Computed values

* Cu5Zn6 (Immm), (010) surface, 9.4 Å film: PBEsol+D3 (remark: doubtful) N(E) within ~0.2 eV of EF 0.299 states/eV per atom
* (101)-oriented tetragonal Fe4Al3 surface (I4/mmm), 8.7 Å film: rev-vdW-DF2 N(E) within ~0.2 eV of EF 0.775 states/eV per atom, spin polarization P close to the Fermi level -32.24 %, maximum local spin moment 2.655 μ_B